Calculated properties

Formula; Space group; Case; Method; Result
Li2 Nb1 O6 Ta1; R3, no. 146; -; PW91; calculated electronic band gap 3.57 eV
(0001)-oriented Pa1 Pt3 surface; P6₃/mmc, no. 194; film thickness 5.0 Å; MACE-MPA-0 (machine-learned potential); surface energy 1.24 J m⁻²